O at the Σ11 (113) symmetric tilt boundary about [11̄0] in fcc Ir (substitutional at Ir site, 2.72 solute atoms/nm²) was studied in r2SCAN, where its minimum O-Ir distance equals 1.92 angstrom, its QTAIM (Bader) atomic charge of the O solute equals -0.81 e and its grain boundary expansion relative to the clean boundary, measured along the boundary normal equals -0.04 angstrom.